Within HSE06 + one-dimensional multiphonon theory, As substituting for Se in ZnSe (spin state with total moment 0 μB for defect charge +1 and 1 μB for defect charge 0) (remark: one vibration describes it poorly; from an extrapolated curve; such values missed their lab check badly, and real capture can be far faster) is found to have a direct multiphonon-emission cross section for valence-band hole capture at 300 K, q = 0 of 5.3e-16 cm², a direct multiphonon-emission cross section for valence-band hole capture at 150 K, q = 0 of 1.3e-18 cm², a direct multiphonon-emission cross section for valence-band hole capture at 450 K, q = 0 of 3.4e-15 cm², a direct multiphonon hole capture coefficient at 300 K for the defect in charge state 0 of 6.4e-09 cm³/s and a thermal activation energy of σp near 300 K, hole capture by the defect in charge state 0 of 0.15 eV.
HfCpCl adsorbed on Hf/N-terminated HfN(100) was studied in optB88-vdW//rev-vdW-DF2 (remark: the same calculation in rev-vdW-DF2 missed its lab check), where its formation energy relative to Hf(s), CH4(g), HCl(g) and H2(g) equals 1.71 eV.
Within rev-vdW-DF2//r²SCAN+rVV10, the removal of one surface atom as Nb(g) on Nb(110) slab, initially bare, with N surface coverage of 6.5 atoms per square nanometre (simulation cell with a 0.92 nm² cross-section parallel to the surface) (remark: not checked against measurements; a rebuilt layer, which a real surface needn't reach; an upper bound) is found to have an energy cost of removal at the easiest site found, with any ligands abstracted from the surface of 8.92 eV.
Within r²SCAN, BAs (F-43m) with Se on 6.25% of the As sites (2.3×10²¹ cm⁻³) (periodic array of neutral dopants, at the undoped r2SCAN lattice, no spin-orbit coupling) (remark: the same calculation in HSE06 missed its lab check) is found to have an optical effective mass of the undoped host in the rigid-band approximation at the same electron concentration of 0.404 m0 and an unscreened plasma frequency ħω_p (rigid-band model of the undoped host, same electron density) of 2.79 eV.
Within rev-vdW-DF2, MoCl4* dissociation to MoCl3* + Cl* on B/Mo(321) with 16.2 B atoms/nm² (1.11 nm² of surface per periodic cell) (remark: this method missed its lab check on clean surfaces' barriers; the search may have missed a lower arrangement of the layer) is found to have an apparent activation energy relative to the gas-phase reactant of -3.73 eV and a ΔΔE_TS (covered − clean, each vs. gas phase) of 2.17 eV.
An O atom (neighbours In at 2.01 Å (which has 5 O), In at 2.08 Å (5 O), In at 2.09 Å (5 O); 2.44 Å from the defect) at an O vacancy (charge +2; the missing O was bonded to 3 In; nearest metals In at 2.1 Å, In at 2.2 Å, In at 2.4 Å, In at 2.8 Å and In at 3.3 Å) in amorphous form of In2O3 was studied in LAK with a full core hole on r²SCAN geometries (remark: such values missed their lab check; a learned potential made the glass), where its O K-edge absorption onset shift relative to the same atom without the defect equals 0.00 eV and its centre-of-gravity shift of the O K-edge absorption spectrum with respect to the same atom in the defect-free cell equals -0.20 eV.
Within r²SCAN, antipolar orthorhombic (Pbca) Hf0.5Zr0.5O2 with Ca on 6.25% of the cation sites and compensating vacancies on 3.12% of the O sites (clamped to the polar phase's (001) plane at -2% biaxial strain, in its own lowest orientation, one quasi-random Hf15Zr15Ca2O62 cell) (remark: not checked against measurements) is found to have a shortest pseudocubic lattice parameter of 4.955 Å, a second-longest pseudocubic lattice parameter of 5.167 Å and a longest cell edge in the pseudocubic setting of 5.281 Å.
The reaction Si-O + NH3 → Si-NH2 + H-O of one molecule with one Si-O bond in amorphous Y2Si2O7 (at one 1.64 Å bond picked as typical, with the attacked Si bonded to 4 O, and the leaving O to 2 Si and 1 Y at angles of 101° and 121° to the bond) was studied in r²SCAN+rVV10 (remark: barely checked against measurements; a learned potential made the glass; other bonds change too; probably about 0.2 eV too low, to judge by coupled cluster on molecules; the search is unsure in glasses with a metal; the highest of 2 saddles; includes a lasting rearrangement of the glass), where its energy of the activated complex relative to the free gas and the bare glass equals 2.38 eV.
A C atom (bonded to 3 H and N; one of 6 alike) of intact adsorbed HfCp(NMe2)3 on bare (100)-oriented copper surface (at a coverage of 0.99/nm²) was studied in PBEsol ΔSCF on r²SCAN+rVV10 geometries (remark: not checked against measurements), where its ΔBE(C 1s) vs. C bonded to 3 H and N in HfCp(NMe2)3(g) (adsorbate-free surface work function added) equals -0.40 eV.
Within harmonic transition-state theory on rev-vdW-DF2, dissociation of adsorbed cyclo[CH2CH2CH2CH2CHCH] into adsorbed cyclo[CH2CH2CH2CHCHCH] and adsorbed H on the Si/Ti-terminated C54-TiSi2(131) slab (axis convention a < b < c) (remark: this method missed its lab check on barriers) is found to have a log10 kf(200 °C) in s⁻¹ of 10.4, a log10 kf(300 °C) in s⁻¹ of 10.9, a log10 kf(400 °C) in s⁻¹ of 11.3, a base-10 logarithm of the per-site reverse rate constant in s⁻¹ at 300 °C and unit coverages of 9.9 and a log₁₀ of the surface reaction probability per collision from the gas phase at 300 °C of 0.0.
Within optB88-vdW//rev-vdW-DF2, the reaction Ti(N(CH3)2)(NH3)(Cp)* → Ti(N(CH3)2)(Cp)* + NH3* on N/Ti-terminated TiN(100) (remark: the same calculation in rev-vdW-DF2 missed its lab check) is found to have a forward barrier Ea,fwd, referenced to the adsorbed reactant of 0.04 eV.
N occupying the oxygen site in a-InGaZnO4 cooled from the melt at 270 K/ps (EF = EC, relative to ½N2 and ½O2, O site with neighbors Ga (1.87 Å), Ga (1.92 Å), In (2.18 Å) and Zn (2.22 Å) in the pristine host) was studied in r²SCAN (remark: a learned potential made the glass; not checked against measurements, and a related check on crystals missed; one site in one model; may include the glass's own relaxation), where its defect formation energy, q = +1 equals 5.06 eV.
Within PBE0-D3(BJ)//ωB97X-D3(BJ), the gas-phase oxidative addition of PH3 to the cyclooctadiene complex Pt(CH3)2(cod), yielding PtH(CH3)2(PH2)(cod) (cod: 1,5-cyclooctadiene) (remark: the same calculation in ωB97M-V missed its lab check on activation energies) is found to have a H(TS) − H(separated reactants) at 298 K on the singlet (S = 0) surface of 75.7 kJ mol⁻¹.
Within RPBE//r²SCAN+rVV10, the reaction Ti(NMe2)3* → Ti(NMe2)2* + NMe2* (further dissociation; following Ti(NMe2)4 → Ti(NMe2)3* + NMe2*; the grafted Ti is bonded to one Ge of the surface) on bare Ge(100) showing the p(2×2) buckled-dimer structure (cell cross-section 1.28 nm² parallel to the surface) (remark: not checked against measurements; the reference surface isn't in its lowest form) is found to have an activation barrier of 3.02 eV and an energy barrier of the reverse step of 0.11 eV.
The etch step (*N)2SiF2 + HCl(g) → (*N)SiClF2 + *NH (HCl breaking the Si-N back bond; once the site has reacted with 1 HF) on β-Si3N4(10-10) with 4.5 × 10¹⁴ NH2/cm² and 4.5 × 10¹⁴ NH/cm² (computational cell spanning 1.32 nm² in the surface plane) was studied in RPBE//r²SCAN+rVV10 (remark: r2SCAN+rVV10 missed its lab check on barriers; a higher saddle may lie on the way; the saddle covers only a later part of the step), where its barrier height relative to the separated reactants equals 1.46 eV.
Within HSE, an As dangling bond (backed by two Ga and one In) with added OH near the interface of Al2O3 on In0.5Ga0.5As(110) (0.6 Å into the In0.5Ga0.5As from interface 1, its upper (110) face against Al2O3) (remark: one site in one model; the defect moves or rebonds away from this site; the site was built around H, so may be tight; a lower structure may be missing; the passivant doesn't stay bonded at the defect; its depth differs with its charge; not checked against measurements) is found to have an EB vs. free OH radical, positive if bound, constant charge -1 of 3.19 eV, an energy released on binding a free OH radical, EF at the VBM of In0.5Ga0.5As of 3.18 eV, an Eb (>0 bound, free OH radical reference) at midgap EF of In0.5Ga0.5As of 3.34 eV and a binding energy relative to the gas-phase OH radical (positive when bound), Fermi energy at the CBM of In0.5Ga0.5As of 3.60 eV.